Compound, Symmetry, System, Functional, Result
Pd2AgSn2, P3m1, -, DFT (PBE), N(E) within ~0.2 eV of EF 0.320 states/eV per atom
Ni3Fe, -, "film, in (111) orientation,, ca. 10 Å thick, outermost nickel exchanged for palladium", revPBE, N(E) within ~0.2 eV of EF 0.759 states/eV per atom; maximum atom-resolved spin moment 3.147 μB
ZrFePdSi2, I-4m2, -, DFT (PBE), N(E) within ~0.2 eV of EF 0.550 states/eV per atom
LaNiBN, P4/nmm, "(001) surface, 14.9 Å thick", DFT (PBEsol), N(E) within ~0.2 eV of EF 0.489 states/eV per atom
Co2C, Pnnm, "(100) surface, 10.8 Å film", DFT-LDA, N(E) within ~0.2 eV of EF 1.013 states/eV per atom; near-EF spin polarization -31.17 %; maximum atom-resolved spin moment 0.705 μB
ScTaB2, Pmn21, -, rev-vdW-DF2, N(E) within ~0.2 eV of EF 0.509 states/eV per atom
InAlPSb, P3m1, -, DFT (PBE), N(E) within ~0.2 eV of EF 0.071 states/eV per atom
Tl2PbSnTe4, C2/m, "(100) surface, 22.2 Å thick", DFT-LDA, N(E) within ~0.2 eV of EF 0.605 states/eV per atom